Simulation summary

According to r2SCAN+rVV10, rhombohedral BrEu₂P [R3̄m] has an average Bader volume per Eu atom of 21.3 Å3, an average Bader volume per P atom of 35.0 Å3 and an average Bader volume per Br atom of 35.7 Å3. At the r2SCAN+rVV10 level, C20H15N2OP [P-1] shows an average Bader volume per C atom of 11.5 Å3, an average Bader volume per H atom of 6.6 Å3, an average Bader volume per P atom of 5.1 Å3, an average Bader volume per O atom of 18.5 Å3 and an average Bader volume per N atom of 16.6 Å3. According to r2SCAN+rVV10, monoclinic AsCa₂InSb [P2₁/m] has an average Bader volume per Ca atom of 15.1 Å3, an average Bader volume per In atom of 25.1 Å3, an average Bader volume per Sb atom of 40.0 Å3 and an average Bader volume per As atom of 40.8 Å3. At the r2SCAN+rVV10 level, C7H7BrN2O [P21] shows an average Bader volume per C atom of 9.8 Å3, an average Bader volume per H atom of 5.1 Å3, an average Bader volume per O atom of 15.8 Å3, an average Bader volume per N atom of 15.6 Å3 and an average Bader volume per Br atom of 36.3 Å3. At the r2SCAN+rVV10 level, monoclinic CsLaS₄Si [P2₁/m] shows an average Bader volume per Cs atom of 38.1 Å3, an average Bader volume per La atom of 21.0 Å3, an average Bader volume per Si atom of 5.4 Å3 and an average Bader volume per S atom of 32.3 Å3. At the r2SCAN+U level, triclinic CoCsF₆Ru [P1̄] shows an average Bader volume per Cs atom of 38.2 Å3, an average Bader volume per Co atom of 9.1 Å3, an average Bader volume per Ru atom of 12.4 Å3 and an average Bader volume per F atom of 14.2 Å3. At the r2SCAN+rVV10 level, monoclinic BeCl₃K [C2/m] shows an average Bader volume per K atom of 21.3 Å3, an average Bader volume per Be atom of 1.8 Å3 and an average Bader volume per Cl atom of 31.3 Å3. At the r2SCAN level, orthorhombic GePd₃Sr₄ [Pmm2] shows an average Bader volume per Sr atom of 21.8 Å3, an average Bader volume per Pd atom of 35.2 Å3 and an average Bader volume per Ge atom of 34.4 Å3. According to r2SCAN, rhombohedral CuLa₃Pt₈ [R3m] has an average Bader volume per La atom of 19.3 Å3, an average Bader volume per Pt atom of 19.6 Å3 and an average Bader volume per Cu atom of 15.6 Å3. According to r2SCAN+rVV10, monoclinic NpRbRhS₃ [P2₁/m] has an average Bader volume per Rb atom of 27.0 Å3, an average Bader volume per Rh atom of 17.8 Å3, an average Bader volume per Np atom of 19.4 Å3 and an average Bader volume per S atom of 28.8 Å3. According to r2SCAN+U+rVV10, tetragonal Br₂Cl₅Cs₃Mn₂ [I4/mmm] has an average Bader volume per Cs atom of 36.1 Å3, an average Bader volume per Mn atom of 11.6 Å3, an average Bader volume per Br atom of 41.7 Å3 and an average Bader volume per Cl atom of 28.7 Å3. At the r2SCAN level, tetragonal AgAuPtZn [P4mm] shows an average Bader volume per Pt atom of 18.3 Å3, an average Bader volume per Ag atom of 15.5 Å3, an average Bader volume per Au atom of 19.1 Å3 and an average Bader volume per Zn atom of 10.4 Å3. At the r2SCAN level, monoclinic S₄Ti₂V [C2/m] shows an average Bader volume per Ti atom of 9.3 Å3, an average Bader volume per V atom of 10.2 Å3 and an average Bader volume per S atom of 22.6 Å3. At the r2SCAN level, orthorhombic Cu₂GaPt₅ [Pbam] shows an average Bader volume per Pt atom of 16.7 Å3, an average Bader volume per Cu atom of 10.0 Å3 and an average Bader volume per Ga atom of 10.0 Å3. At the r2SCAN level, cubic GaMnRhZn [F4̄3m] shows an average Bader volume per Mn atom of 11.6 Å3, an average Bader volume per Rh atom of 18.1 Å3, an average Bader volume per Zn atom of 11.9 Å3 and an average Bader volume per Ga atom of 13.3 Å3. According to r2SCAN, Cu3SiS4 [Pmn21] has an average Bader volume per Cu atom of 13.2 Å3, an average Bader volume per Si atom of 6.2 Å3 and an average Bader volume per S atom of 23.4 Å3. At the r2SCAN level, tetragonal HfMg₂Pd₉ [P4/mmm] shows an average Bader volume per Mg atom of 5.5 Å3, an average Bader volume per Hf atom of 12.2 Å3 and an average Bader volume per Pd atom of 18.0 Å3. At the r2SCAN+rVV10 level, CsRb2InP2 [Ibam] shows an average Bader volume per Cs atom of 38.1 Å3, an average Bader volume per Rb atom of 32.6 Å3, an average Bader volume per In atom of 21.0 Å3 and an average Bader volume per P atom of 42.5 Å3. At the r2SCAN level, orthorhombic MoNi₂Pt [Pnma] shows an average Bader volume per Mo atom of 12.5 Å3, an average Bader volume per Ni atom of 10.7 Å3 and an average Bader volume per Pt atom of 17.4 Å3. According to r2SCAN, Sc2Rh4Ir2C [I4/mmm] has an average Bader volume per Sc atom of 9.4 Å3, an average Bader volume per Rh atom of 15.9 Å3, an average Bader volume per Ir atom of 18.2 Å3 and an average Bader volume per C atom of 6.8 Å3. At the r2SCAN+rVV10 level, CeGeI6 [C2/m] shows an average Bader volume per Ce atom of 20.5 Å3, an average Bader volume per Ge atom of 18.9 Å3 and an average Bader volume per I atom of 47.5 Å3. At the r2SCAN+rVV10 level, orthorhombic SnF₄ (tin(IV) fluoride) [Ccce] shows an average Bader volume per Sn atom of 9.0 Å3 and an average Bader volume per F atom of 12.2 Å3. At the r2SCAN level, rhombohedral MgO₆PtSr₂ [R3̄] shows an average Bader volume per Sr atom of 15.8 Å3, an average Bader volume per Mg atom of 4.4 Å3, an average Bader volume per Pt atom of 10.7 Å3 and an average Bader volume per O atom of 12.7 Å3. According to r2SCAN+U, GaHfMoO6 [P42nm] has an average Bader volume per Ga atom of 7.1 Å3, an average Bader volume per Hf atom of 9.9 Å3, an average Bader volume per Mo atom of 9.4 Å3 and an average Bader volume per O atom of 12.4 Å3.